In-Ga-O in the amorphous phase (In:Ga at. ratio 3:1), O atom (neighbours In at 2.11 Å (which has 6 O), In at 2.16 Å (6 O), In at 2.30 Å (5 O), In at 2.64 Å (6 O); 2.58 Å from the defect) at interstitial H (charge -1; as H on metal; nearest metals In at 1.8 Å, In at 2.2 Å, In at 2.5 Å, In at 3.0 Å and In at 3.1 Å) / DFT (r2SCAN) (remark: such values missed their lab check; a learned potential made the glass; usually not the lowest form at this charge) / quadrupole coupling C_Q of ¹⁷O -2.36 MHz / field-gradient asymmetry η 0.57
beta-Si3N4 (space group P63/m), C on Si's site next to interstitial H, net spin 1 μB at charge -2 and 0 μB at charge -3, in a metastable form at charge -2 / HSE06 + one-dimensional multiphonon theory (remark: one charge is never the lowest (negative U); the carrier changes its orbital on the way; the repulsion is overstated; depends on where the coupling is taken; such values missed their lab check badly, and real capture can be far faster) / direct multiphonon capture cross-section at 300 K (electron capture at charge -2) 2.3e-21 cm² / direct multiphonon capture cross-section at 150 K (electron capture at charge -2) 3.7e-23 cm² / direct multiphonon capture cross-section at 450 K (electron capture at charge -2) 1.7e-20 cm² / direct multiphonon capture coefficient at 300 K (electron capture at charge -2) 3.2e-14 cm³/s / activation energy of the capture cross-section near 300 K (electron capture at charge -2) 0.14 eV
low-density a-InGaZnO4 containing one V_O, ρ = 5.24 g cm⁻³, simulation cell of 168 atoms, sample ID 3 / DD-PBE0 + transition-state theory with r2SCAN prefactors (remark: a learned potential made the glass; not checked against measurements; corrected for the glass's own relaxation) / log10 of the defect's diffusivity in cm²/s (charge +2, at 100 °C) -24.4 / log10 of the defect's diffusivity in cm²/s (charge +2, at 200 °C) -19.0 / log10 of the defect's diffusivity in cm²/s (charge +2, at 300 °C) -15.5 / log10 of the defect's diffusivity in cm²/s (charge +2, at 400 °C) -13.1
the gas-phase dissociation AlMe2(OtBu)⁺ → AlMe(OtBu) + CH3⁺ / ωB97M-V//ωB97X-D3(BJ) (remark: not checked against measurements) / dissociation energy at 0 K 4.47 eV